| Crystal | Case | Functional | Remark | Energy barrier to polarisation reversal, ΔEb [meV per formula unit] | Energy of the switched state relative to the initial state, with the dopant sites unchanged [meV per formula unit] | Spontaneous polarization Ps (half the switched charge along c) [μC/cm2] |
|---|---|---|---|---|---|---|
| polar orthorhombic HfO2 (space group Pca2_1) with 6.25% of the cations replaced by Gd and 6.25% by Ta | stress-free, one quasi-random Hf28Gd2Ta2O64 cell, uniform polarization reversal through the tetragonal structure | r2SCAN+rVV10 | not checked against measurements | 66.8 | -4.0 | 53.4 |